{"formula": "ZnBi2O6", "sg": "P-31m", "case": "neutral Zn-on-Bi antisite, 27-atom cell", "xc": "DFT-PBEsol", "DOS within ~0.4 eV of E_F [states/eV per atom]": 0.688}
{"formula": "Au3CuIn", "sg": "P21/c", "case": "(001) surface, 12.5 Å film", "xc": "DFT-r2SCAN", "E_surf [J/m²]": 0.94}
{"formula": "Hf6CuZn5", "sg": "C2/m", "xc": "DFT-PBEsol", "DOS within ~0.4 eV of E_F [states/eV per atom]": 0.706}
{"formula": "MnB2", "sg": "P6/mmm", "case": "Ga substituting for B, 1 in 16", "xc": "HISS", "DOS within ~0.4 eV of E_F [states/eV per atom]": 0.065, "net μ_spin per cell [μ_B]": 0.000, "largest local spin magnetic moment μ_spin [μ_B]": 3.486}
{"formula": "HfMn3Pt12", "sg": "#123", "case": "V_Pt^{×} defect (site 4 of 5), 32-site supercell, all Δμ = 0 relative to the elemental phases", "xc": "r²SCAN+rVV10", "remark": "doubtful: it includes the strain energy of another functional's geometry", "formation energy E_f [eV]": 1.99}
{"formula": "ZrAuCu", "sg": "#187", "xc": "r²SCAN+SOC", "remark": "doubtful: it includes the strain energy of another functional's geometry", "formation enthalpy [eV/atom]": -0.43}
{"formula": "SrAg2Al5", "sg": "#71", "case": "Cu_Ag defect, substitution level 1/8", "xc": "vdW-DF3-opt2", "DOS within ~0.4 eV of E_F [states/eV per atom]": 0.300}
{"formula": "CoCu3In6", "sg": "P3m1", "case": "(11-20) surface, 6.7 Å film", "xc": "DFT-HSE06", "calculated bandgap [eV]": 0.00}
{"formula": "Ti5IrGa2", "sg": "#139", "case": "(100) facet, 6.8 Å slab", "xc": "MS1", "remark": "doubtful: it includes the strain energy of another functional's geometry", "E_surf [J/m²]": 1.98}
{"formula": "Au2Ag8InSn", "sg": "P-1", "xc": "DFT-PBEsol", "volume [Å³/atom]": 17.5}
{"formula": "VCu2", "sg": "#191", "case": "(10-10) facet, 10.7 Å slab", "xc": "r²SCAN+rVV10", "remark": "doubtful: it includes the strain energy of another functional's geometry", "E_surf [J/m²]": 2.86}
{"formula": "Ti6Pt7Al16", "sg": "#225", "case": "In_Al defect (13-fold site), substitution level 1/16", "xc": "DFT (LDA)", "DOS within ~0.4 eV of E_F [states/eV per atom]": 0.347}